DFT results

crystal, symmetry, case, functional, remark, result
iridium, Fm-3m, "free-standing (111) slab, 3.11 nm thick,, 14 atomic layers, with 7.8 F atoms/nm² adsorbed in an ordered layer on the top face, 300 K, current along [1-21]", PBEsol + non-self-consistent spin-orbit coupling on rescaled r2SCAN geometries, not checked against measurements, width-normalised Sharvin conductance G_Sh/W 58.5 G₀/nm; conductance per unit cross-section in the ballistic limit 1.46 ×10¹⁵ S/m²; bulk-normalized ballistic conductance per area 0.761; conductivity relative to bulk at the same constant relaxation time 0.596; ballistic conductance relative to the clean film along the same crystal direction 0.893
triniobium aluminide, Pm-3n, "free-standing (111) slab, 1.09 nm thick,, 15 atomic layers, both faces Al-terminated, 300 K, current along [1-21]", PBEsol + non-self-consistent spin-orbit coupling on rescaled r2SCAN geometries, not checked against measurements, Sharvin conductance per unit width with E_F shifted by -0.2 eV 3.89 G₀/nm; Sharvin conductance per unit width with E_F shifted by -0.1 eV 3.62 G₀/nm; Sharvin conductance per unit width with E_F shifted by +0.1 eV 2.49 G₀/nm; Sharvin conductance per unit width with E_F shifted by +0.2 eV 2.49 G₀/nm
osmium monosilicide, Pm-3m, "free-standing (111) slab, 0.42 nm thick,, 5 atomic layers, both faces Si-terminated, 300 K, current along [1-21]", RPBE on rescaled r2SCAN geometries, not checked against measurements, width-normalised Sharvin conductance G_Sh/W 4.82 G₀/nm; conductance per unit cross-section in the ballistic limit 0.871 ×10¹⁵ S/m²; bulk-normalized ballistic conductance per area 1.79; conductivity relative to bulk at the same constant relaxation time 0.971
Al3Pt2, P-3m1, "free-standing (10-10) slab, 2.99 nm thick,, 25 atomic layers, both faces Al-terminated, 300 K, current along [0001]", r²SCAN, not checked against measurements, width-normalised Sharvin conductance G_Sh/W 9.94 G₀/nm; conductance per unit cross-section in the ballistic limit 0.258 ×10¹⁵ S/m²; bulk-normalized ballistic conductance per area 0.805; conductivity relative to bulk at the same constant relaxation time 0.715
AlOs, Pm-3m, "free-standing (110) slab, 0.85 nm thick,, 4 atomic layers, 300 K, current along [1-10]", PBEsol + non-self-consistent spin-orbit coupling on rescaled r2SCAN geometries, not checked against measurements, width-normalised Sharvin conductance G_Sh/W 9.18 G₀/nm; conductance per unit cross-section in the ballistic limit 0.840 ×10¹⁵ S/m²; bulk-normalized ballistic conductance per area 0.672; conductivity relative to bulk at the same constant relaxation time 0.471
tantalum disilicide, P6222, "free-standing (0001) slab, 1.09 nm thick,, 5 atomic layers, 300 K, current along [11-20]", PBEsol on rescaled r2SCAN geometries, not checked against measurements, width-normalised Sharvin conductance G_Sh/W 9.37 G₀/nm; conductance per unit cross-section in the ballistic limit 0.666 ×10¹⁵ S/m²; bulk-normalized ballistic conductance per area 1.78; conductivity relative to bulk at the same constant relaxation time 1.50
cobalt monosilicide, P213, "free-standing (111) slab, 0.76 nm thick,, 12 atomic layers, unlike faces with the top one Co-terminated and cut 0.71 Å above the next Si layer, with 3 H atoms/nm² adsorbed in an ordered layer on the top face, 300 K, current along [10-1]", RPBE on rescaled r2SCAN geometries, not checked against measurements; functionals differ widely on its moments, width-normalised Sharvin conductance G_Sh/W 2.43 G₀/nm; conductance per unit cross-section in the ballistic limit 0.244 ×10¹⁵ S/m²; bulk-normalized ballistic conductance per area 3.23; conductivity relative to bulk at the same constant relaxation time 2.77; percentage of ballistic conductance carried by majority-spin electrons 54 %; ballistic conductance relative to the clean film along the same crystal direction 0.911
Al3Ni2, P-3m1, "free-standing (11-20) slab, 1 nm thick,, 5 atomic layers, 300 K, current along [1-100]", PBEsol on rescaled r2SCAN geometries, not checked against measurements, Sharvin conductance per unit width with E_F shifted by -0.2 eV 8.71 G₀/nm; Sharvin conductance per unit width with E_F shifted by -0.1 eV 8.36 G₀/nm; Sharvin conductance per unit width with E_F shifted by +0.1 eV 6.78 G₀/nm; Sharvin conductance per unit width with E_F shifted by +0.2 eV 7.07 G₀/nm
Al3Ru2, I4/mmm, "free-standing (110) slab, 0.87 nm thick,, 4 atomic layers, 300 K, current along [1-10]", RPBE on rescaled r2SCAN geometries, not checked against measurements, Sharvin conductance per unit width with E_F shifted by -0.2 eV 7.55 G₀/nm; Sharvin conductance per unit width with E_F shifted by -0.1 eV 6.64 G₀/nm; Sharvin conductance per unit width with E_F shifted by +0.1 eV 5.24 G₀/nm; Sharvin conductance per unit width with E_F shifted by +0.2 eV 4.57 G₀/nm
hafnium nitride, Fm-3m, "free-standing (111) slab, 1.17 nm thick,, 9 atomic layers, both faces Hf-terminated, 300 K, current along [10-1]", RPBE on rescaled r2SCAN geometries, not checked against measurements; functionals differ widely on its moments, width-normalised Sharvin conductance G_Sh/W 10.2 G₀/nm; conductance per unit cross-section in the ballistic limit 0.667 ×10¹⁵ S/m²; bulk-normalized ballistic conductance per area 0.590; conductivity relative to bulk at the same constant relaxation time 0.220; percentage of ballistic conductance carried by majority-spin electrons 45 %
titanium nitride, Fm-3m, "free-standing (100) slab, 1.06 nm thick,, 5 atomic layers, with 5.6 O atoms/nm² adsorbed in an ordered layer on the top face, 300 K, current along [001]", RPBE on rescaled r2SCAN geometries, not checked against measurements; partly reconstructed from the ideal cut, Sharvin conductance per unit width with E_F shifted by -0.2 eV 10.9 G₀/nm; Sharvin conductance per unit width with E_F shifted by -0.1 eV 11.1 G₀/nm; Sharvin conductance per unit width with E_F shifted by +0.1 eV 12.5 G₀/nm; Sharvin conductance per unit width with E_F shifted by +0.2 eV 13.7 G₀/nm
ScAl, Pm-3m, "free-standing 1.91 nm thick (110) film, 8 atomic layers, 300 K, current along [001]", RPBE on rescaled r2SCAN geometries, not checked against measurements, width-normalised Sharvin conductance G_Sh/W 9.89 G₀/nm; conductance per unit cross-section in the ballistic limit 0.397 ×10¹⁵ S/m²; bulk-normalized ballistic conductance per area 1.05; conductivity relative to bulk at the same constant relaxation time 0.901
Ni2Si, Pnma, "free-standing 0.49 nm thick (100) film, 12 atomic layers, both faces Ni-terminated and cut 0.63 Å above the next Ni layer, 300 K, current along [001]", RPBE on rescaled r2SCAN geometries, not checked against measurements, width-normalised Sharvin conductance G_Sh/W 4.49 G₀/nm; conductance per unit cross-section in the ballistic limit 0.692 ×10¹⁵ S/m²; bulk-normalized ballistic conductance per area 1.17; conductivity relative to bulk at the same constant relaxation time 0.864
palladium silicide, P-62m, "free-standing (10-10) slab, 1.68 nm thick,, 21 atomic layers, both faces Pd-terminated and cut 0.34 Å above the next Si layer, 300 K, current along [0001]", r²SCAN, not checked against measurements, Sharvin conductance per unit width with E_F shifted by -0.2 eV 8.62 G₀/nm; Sharvin conductance per unit width with E_F shifted by -0.1 eV 7.29 G₀/nm; Sharvin conductance per unit width with E_F shifted by +0.1 eV 7.28 G₀/nm; Sharvin conductance per unit width with E_F shifted by +0.2 eV 7.79 G₀/nm
titanium disilicide, Cmcm, "free-standing (010) slab, 4.96 nm thick,, 36 atomic layers, both faces Si-terminated and cut 1.99 Å above the next Ti layer, 300 K, current along [100]", PBEsol on rescaled r2SCAN geometries, not checked against measurements, width-normalised Sharvin conductance G_Sh/W 24.4 G₀/nm; conductance per unit cross-section in the ballistic limit 0.383 ×10¹⁵ S/m²; bulk-normalized ballistic conductance per area 1.01; conductivity relative to bulk at the same constant relaxation time 0.925
ZrSi2, Cmcm, "free-standing 0.84 nm thick (110) film, 14 atomic layers, both faces Si-terminated and cut 0.37 Å above the next Si layer, 300 K, current along [1-10]", r²SCAN, not checked against measurements, Sharvin conductance per unit width with E_F shifted by -0.2 eV 3.50 G₀/nm; Sharvin conductance per unit width with E_F shifted by -0.1 eV 3.38 G₀/nm; Sharvin conductance per unit width with E_F shifted by +0.1 eV 2.38 G₀/nm; Sharvin conductance per unit width with E_F shifted by +0.2 eV 2.41 G₀/nm
tantalum carbide, Fm-3m, "free-standing (111) slab, 1.16 nm thick,, 9 atomic layers, both faces Ta-terminated, 300 K, current along [10-1]", PBEsol on rescaled r2SCAN geometries, not checked against measurements, Sharvin conductance per unit width with E_F shifted by -0.2 eV 8.19 G₀/nm; Sharvin conductance per unit width with E_F shifted by -0.1 eV 6.69 G₀/nm; Sharvin conductance per unit width with E_F shifted by +0.1 eV 8.17 G₀/nm; Sharvin conductance per unit width with E_F shifted by +0.2 eV 9.56 G₀/nm
gold, Fm-3m, "free-standing (111) slab, 1.19 nm thick,, 5 atomic layers, with 6.8 N atoms/nm² adsorbed in an ordered layer on the top face, 300 K, current along [1-21]", RPBE on rescaled r2SCAN geometries, not checked against measurements, width-normalised Sharvin conductance G_Sh/W 8.81 G₀/nm; conductance per unit cross-section in the ballistic limit 0.563 ×10¹⁵ S/m²; bulk-normalized ballistic conductance per area 0.673; conductivity relative to bulk at the same constant relaxation time 0.392; ballistic conductance relative to the clean film along the same crystal direction 0.672
rhodium silicide, Pnma, "free-standing (010) slab, 0.77 nm thick,, 5 atomic layers, 300 K, current along [001]", RPBE on rescaled r2SCAN geometries, not checked against measurements; functionals differ widely on its moments, width-normalised Sharvin conductance G_Sh/W 3.02 G₀/nm; conductance per unit cross-section in the ballistic limit 0.299 ×10¹⁵ S/m²; bulk-normalized ballistic conductance per area 1.32; conductivity relative to bulk at the same constant relaxation time 0.900
tungsten disilicide, I4/mmm, "free-standing (001) slab, 3.12 nm thick,, 24 atomic layers, both faces Si-terminated and cut 1.29 Å above the next W layer, 300 K, current along [010]", RPBE on rescaled r2SCAN geometries, not checked against measurements, width-normalised Sharvin conductance G_Sh/W 8.36 G₀/nm; conductance per unit cross-section in the ballistic limit 0.206 ×10¹⁵ S/m²; bulk-normalized ballistic conductance per area 1.57; conductivity relative to bulk at the same constant relaxation time 1.20
MoP, P-6m2, "free-standing 0.65 nm thick (11-20) film, 4 atomic layers, with 5.6 F atoms/nm² adsorbed in an ordered layer on the top face, 300 K, current along [1-100]", RPBE on rescaled r2SCAN geometries, not checked against measurements; very sensitive to the Fermi level, width-normalised Sharvin conductance G_Sh/W 1.34 G₀/nm; conductance per unit cross-section in the ballistic limit 0.160 ×10¹⁵ S/m²; bulk-normalized ballistic conductance per area 0.268; conductivity relative to bulk at the same constant relaxation time 0.0621; ballistic conductance relative to the clean film along the same crystal direction 0.442
diplatinum silicide, I4/mmm, "free-standing (001) slab, 1.89 nm thick,, 13 atomic layers, both faces Si-terminated, 300 K, current along [110]", PBEsol on rescaled r2SCAN geometries, not checked against measurements, Sharvin conductance per unit width with E_F shifted by -0.2 eV 10.8 G₀/nm; Sharvin conductance per unit width with E_F shifted by -0.1 eV 10.5 G₀/nm; Sharvin conductance per unit width with E_F shifted by +0.1 eV 10.4 G₀/nm; Sharvin conductance per unit width with E_F shifted by +0.2 eV 10.2 G₀/nm
scandium trialuminide, Pm-3m, "free-standing (110) slab, 1.3 nm thick,, 9 atomic layers, both faces Al-terminated, with 4.2 Cl atoms/nm² adsorbed in an ordered layer on the top face, 300 K, current along [1-10]", RPBE on rescaled r2SCAN geometries, not checked against measurements, Sharvin conductance per unit width with E_F shifted by -0.2 eV 7.92 G₀/nm; Sharvin conductance per unit width with E_F shifted by -0.1 eV 8.15 G₀/nm; Sharvin conductance per unit width with E_F shifted by +0.1 eV 7.93 G₀/nm; Sharvin conductance per unit width with E_F shifted by +0.2 eV 7.27 G₀/nm
ScAl2, Fd-3m, "free-standing (111) slab, 1.53 nm thick,, 13 atomic layers, both faces Al-terminated and cut 1.64 Å above the next Sc layer, 300 K, current along [1-21]", RPBE on rescaled r2SCAN geometries, not checked against measurements, width-normalised Sharvin conductance G_Sh/W 7.81 G₀/nm; conductance per unit cross-section in the ballistic limit 0.391 ×10¹⁵ S/m²; bulk-normalized ballistic conductance per area 0.731; conductivity relative to bulk at the same constant relaxation time 0.632
titanium, P63/mmc, "free-standing (10-11) slab, 0.45 nm thick,, 4 atomic layers, both faces Ti-terminated and cut 0.37 Å above the next layer, 300 K, current along [1-210]", PBEsol on rescaled r2SCAN geometries, not checked against measurements; very sensitive to the Fermi level, width-normalised Sharvin conductance G_Sh/W 1.49 G₀/nm; conductance per unit cross-section in the ballistic limit 0.263 ×10¹⁵ S/m²; bulk-normalized ballistic conductance per area 0.403; conductivity relative to bulk at the same constant relaxation time 0.257; percentage of ballistic conductance from the spin channel that dominates transport 50 %
niobium, Im-3m, "free-standing (110) slab, 0.7 nm thick,, 3 atomic layers, with 6.4 F atoms/nm² adsorbed in an ordered layer on the top face, 300 K, current along [1-1-1]", PBEsol on rescaled r2SCAN geometries, not checked against measurements, Sharvin conductance per unit width with E_F shifted by -0.2 eV 9.63 G₀/nm; Sharvin conductance per unit width with E_F shifted by -0.1 eV 9.68 G₀/nm; Sharvin conductance per unit width with E_F shifted by +0.1 eV 9.95 G₀/nm; Sharvin conductance per unit width with E_F shifted by +0.2 eV 10.1 G₀/nm
tungsten, Im-3m, "free-standing (110) slab, 4.94 nm thick,, 22 atomic layers, 300 K, current along [001]", PBEsol + non-self-consistent spin-orbit coupling on rescaled r2SCAN geometries, not checked against measurements, Sharvin conductance per unit width with E_F shifted by -0.2 eV 56.0 G₀/nm; Sharvin conductance per unit width with E_F shifted by -0.1 eV 57.2 G₀/nm; Sharvin conductance per unit width with E_F shifted by +0.1 eV 62.2 G₀/nm; Sharvin conductance per unit width with E_F shifted by +0.2 eV 67.1 G₀/nm
copper, Fm-3m, "free-standing (100) slab, 1.07 nm thick,, 6 atomic layers, with 7.8 N atoms/nm² adsorbed in an ordered layer on the top face, 300 K, current along [001]", r²SCAN, not checked against measurements; the adsorbed layer is unstable against desorbing as molecules, width-normalised Sharvin conductance G_Sh/W 9.10 G₀/nm; conductance per unit cross-section in the ballistic limit 0.657 ×10¹⁵ S/m²; bulk-normalized ballistic conductance per area 0.594; conductivity relative to bulk at the same constant relaxation time 0.469; ballistic conductance relative to the clean film along the same crystal direction 0.647
Re, P63/mmc, "free-standing 1.12 nm thick (0001) film, 5 atomic layers, 300 K, current along [11-20]", PBEsol + non-self-consistent spin-orbit coupling on rescaled r2SCAN geometries, not checked against measurements, Sharvin conductance per unit width with E_F shifted by -0.2 eV 16.2 G₀/nm; Sharvin conductance per unit width with E_F shifted by -0.1 eV 16.9 G₀/nm; Sharvin conductance per unit width with E_F shifted by +0.1 eV 17.1 G₀/nm; Sharvin conductance per unit width with E_F shifted by +0.2 eV 16.7 G₀/nm
nickel monosilicide, Pnma, "free-standing (010) slab, 1.17 nm thick,, 7 atomic layers, with 3.5 Cl atoms/nm² adsorbed in an ordered layer on the top face, 300 K, current along [001]", r²SCAN, not checked against measurements, width-normalised Sharvin conductance G_Sh/W 5.98 G₀/nm; conductance per unit cross-section in the ballistic limit 0.397 ×10¹⁵ S/m²; bulk-normalized ballistic conductance per area 0.789; conductivity relative to bulk at the same constant relaxation time 0.467; ballistic conductance relative to the clean film along the same crystal direction 0.889
platinum, Fm-3m, "free-standing (111) slab, 1.13 nm thick,, 5 atomic layers, with 7.5 H atoms/nm² adsorbed in an ordered layer on the top face, 300 K, current along [10-1]", r2SCAN on rescaled PBEsol geometries, not checked against measurements, width-normalised Sharvin conductance G_Sh/W 23.8 G₀/nm; conductance per unit cross-section in the ballistic limit 1.62 ×10¹⁵ S/m²; bulk-normalized ballistic conductance per area 0.797; conductivity relative to bulk at the same constant relaxation time 0.523; ballistic conductance relative to the clean film along the same crystal direction 0.868
dimolybdenum nitride, I41/amd, "free-standing (101) slab, 1.12 nm thick,, 18 atomic layers, both faces Mo-terminated and cut 0.94 Å above the next Mo/N layer, 300 K, current along [010]", RPBE on rescaled r2SCAN geometries, not checked against measurements, Sharvin conductance per unit width with E_F shifted by -0.2 eV 6.11 G₀/nm; Sharvin conductance per unit width with E_F shifted by -0.1 eV 5.95 G₀/nm; Sharvin conductance per unit width with E_F shifted by +0.1 eV 6.44 G₀/nm; Sharvin conductance per unit width with E_F shifted by +0.2 eV 6.48 G₀/nm